Simulation summary

compound  symmetry  theory  result  measured
Fr2NaGdF6  Fm-3m  r2SCAN meta-GGA  distance to the convex hull 0.0 meV/atom; ρ_calc 6.33 g/cm3; energy of formation including the spin-orbit interaction -3.511 eV/atom  -
ScFeB4  Pbam  r2SCAN meta-GGA  cell volume per atom 9 A^3/atom  -
SbF3  P4/nmm  r²SCAN shifted to the HSE06 gap + spin-orbit coupling  long-wavelength index of refraction 1.58; optical dielectric constant 2.50; index of refraction at 589 nm 1.62; birefringence in the long-wavelength limit 0.139; Δn(589 nm) 0.164; Abbe number 21  SbF3 (Ama2): refractive index = 1.667 (at 589 nm, greatest principal value)
CuCo2Se4  C2/m  r2SCAN meta-GGA  cell volume per atom 17 A^3/atom  -
ZnAl2S4  P-42m  HSE06 hybrid DFT  calculated min. direct gap 4.08 eV; bandgap calculated with spin–orbit coupling (SOC) 4.06 eV  ZnAl2S4 (layered hexagonal): band gap = 4.36 eV
SrZrN2  R-3m  r2SCAN meta-GGA  energy spacing of the two uppermost valence bands 0.00 eV  -
YMg2 Laves phase  -  r2SCAN meta-GGA  4d-projected local density of states at the Fermi level per eV per yttrium atom 1.76  -
Zr3Ru2Ga4  C2/m  r2SCAN meta-GGA  shear modulus 53.0 GPa; modulus of elasticity 141 GPa; lateral contraction ratio ν 0.33; ρ_calc 7.96 g/cm3; bulk modulus 130 GPa; universal elastic anisotropy index 1.6  -
Co4Ir3  P-1  r2SCAN meta-GGA  electronic DOS at the Fermi energy 0.93 per eV per atom  -
Y4SnSe2  Cmcm  r²SCAN+rVV10  ρλ along the worst axis 55.9 ×10⁻¹⁶ Ω m²; charge-current spin polarization Pj 13 %  -
Hf2MoRu5B2  P4/mbm  r2SCAN meta-GGA  ρλ along the worst axis 48.0 ×10⁻¹⁶ Ω m²  -
MgPd12In3  P4/mmm  r2SCAN meta-GGA  absorption cross section per unit volume of a small sphere in water from 400 to 700 nm 17 μm²/μm³; absorption cross section per unit volume of a small sphere in water from 700 to 1350 nm 5.2 μm²/μm³  -
LiCrAsO  Pmma  r2SCAN meta-GGA  reflectance dip wavelength 570 nm; reflectance at the dip 30 %  -
LaP3O9  C2221  r²SCAN shifted to the HSE06 gap  long-wavelength index of refraction 1.59; optical dielectric constant 2.52; index of refraction at 589 nm 1.60; birefringence in the long-wavelength limit 0.027; Δn(589 nm) 0.029; Abbe number 83  LaP3O9 (amorphous): refractive index = 1.6 (at 546.1 nm)
Rb3Tl3GeI8  R-3m  r²SCAN+rVV10  calculated min. direct gap 3.05 eV; bandgap calculated with spin–orbit coupling (SOC) 2.75 eV  -
Ti4NbIn3  I4/mmm  r2SCAN meta-GGA  Ti–In nearest-neighbor distance 2.84 Å; Ti–Nb nearest-neighbor distance 2.84 Å  -
In2Sn2Bi  P-3m1  r²SCAN+rVV10  ⟨V_Bader⟩(In) 26.0 Å3; ⟨V_Bader⟩(Sn) 27.4 Å3; ⟨V_Bader⟩(Bi) 30.4 Å3  -
AgGaCr2O8·2H2O  P-1  r2SCAN meta-GGA  principal component of the electric field gradient at the chromium site -0.86 ×10²¹ V/m²; η of the EFG at Cr 0.76; Cr NQCC (absolute value) 3.12 MHz; position of the highest-frequency peak in the chromium NQR spectrum 1.70 MHz  -
Mg2B2O5  P21/c  r²SCAN + spin-orbit coupling  energy separation of the spin-split valence bands 0.00 meV; VB spin-splitting coefficient α 0.00 eV Å; CB spin splitting 0.00 meV; SOC-induced spin-splitting parameter α (conduction band) 0.00 eV Å  -
YCoCuGe2  I-4m2  r2SCAN meta-GGA  spectral extent of optical hyperbolicity 0.00 eV; avg. Im ε_inter for λ from 800 to 2500 nm 24  -
SiTe  R-3m  r²SCAN+rVV10  electronic density of states N(EF) with SO coupling 0.05 per eV per atom  -
IrF4  Cmce  HSE06 hybrid DFT  calculated bandgap energy 1.7 eV  -
HfZr3O8  P1  r²SCAN shifted to the HSE06 gap  long-wavelength index of refraction 2.13; optical dielectric constant 4.55; index of refraction at 589 nm 2.17; birefringence in the long-wavelength limit 0.060; Δn(589 nm) 0.065; Abbe number 42  -
Fe3Pd4Au  Pmma  r2SCAN meta-GGA  gold site moment 0.07 Bohr magnetons  -